Computed values

compound & symmetry & case & theory & remark & defect formation energy [eV] \\
\hline
Mg$_2$Ir$_5$AlB$_2$ & P4/mbm, #127 & neutral $\mathrm{v_{Ir}}$ (14-fold site), 40-atom host supercell, chemical potentials taken from the elemental phases & r2SCAN & - & 2.05 \\
TeS & P2$_1$2$_1$2$_1$, #19 & neutral $\mathrm{S_{Te}}$ (site 2 of 2), in the sulfur-rich limit, using a cell of 32 atoms & r2SCAN+rVV10 & doubtful: it includes the strain energy of another functional's geometry & -0.09 \\
K$_2$CdAsH & P2$_1$/m, #11 & neutral $\mathrm{Cd_{i}}$, 30-atom host supercell, chemical potentials taken from the elemental phases & r2SCAN & - & 1.75 \\
GaAl$_3$PAs$_3$ & P3m1, #156 & neutral $\mathrm{v_{Al}}$ (next to 4 As), 32-atom host supercell, chemical potentials taken from the elemental phases & r2SCAN+D4 & doubtful & 4.20 \\
Sn$_4$Sb$_3$Te & Cmmm, #65 & neutral $\mathrm{v_{Sn}}$ (next to 5 Sb and 1 Te), 32-atom host supercell, chemical potentials taken from the elemental phases & PET-MAD-S 1.6 (machine-learned potential) & - & 1.01 \\
Ag$_2$CuAl$_2$ & R3m, #160 & neutral $\mathrm{Ag_{Cu}}$, 35-atom host supercell, chemical potentials taken from the elemental phases & r2SCAN & - & 0.06 \\
NiSn$_2$ & Fm-3m, #225 & neutral $\mathrm{Sn_{Ni}}$, in the tin-rich limit, using a cell of 24 atoms & r2SCAN & doubtful & 2.65 \\
CdHg$_3$ZnS$_5$ & Cm, #8 & neutral $\mathrm{Hg_{i}}$, 30-atom host supercell, chemical potentials taken from the elemental phases & PBEsol & - & 1.48 \\
ordered In$_{0.875}$Al$_{0.125}$As & Pmm2, #25 & neutral $\mathrm{v_{In}}$ (site 4 of 5), 32-atom host supercell, chemical potentials taken from the elemental phases & r2SCAN & - & 3.89 \\
GeSi3 & Pmmn & neutral Si vacancy (next to 2 Ge and 2 Si), 32-atom cell, Si-rich & PET-MAD-S 1.6 (machine-learned potential) & - & 3.58 \\
TiIr$_5$ & Cmmm, #65 & neutral $\mathrm{v_{Ir}}$ (site 3 of 3), in the iridium-rich limit, using a cell of 36 atoms & MS-B86bl & doubtful: it includes the strain energy of another functional's geometry & 2.80 \\
HfTi3O8 & Immm & neutral Hf-on-Ti antisite (site 1 of 2), 36-atom cell, from the pure elements & rSCAN & doubtful: it includes the strain energy of another functional's geometry & -1.35 \\